Computed values

Calculations on ordered Zr0.25Ti0.75N (Cmmm) with PET-OMat-S (machine-learned potential) yield a ΔH_f of -1.75 eV per atom.